Y2Pd6Ge (P-3m1) was studied in r2SCAN meta-GGA, where its R at λ = 450 nm equals 51 %, its R at λ = 550 nm equals 54 %, its R at λ = 633 nm equals 57 % and its R at λ = 650 nm equals 57 %.
Within r2SCAN meta-GGA, Na2ZnB2O5 (C2/c) is found to have an atomic volume of 12.1 Å3/atom.
CaPd4ZnAl2 (R-3m) was studied in r2SCAN meta-GGA, where its atomic volume equals 16.8 Å3/atom.
Tl4NpS4 (C2/m) was studied in r2SCAN+rVV10, where its effective mass of electrons in the layer plane equals 4.6 m₀, its DOS effective mass md* of the conduction band equals 5.9 m₀, its effective conduction band density of states (300 K) equals 3.6e+20 cm⁻³, its splitting between the lowest CB and the next like-spin CB equals 0.01 eV, its energy offset to the CBM of the other spin channel equals 0.59 eV and its effective hole mass equals 0.82 m₀.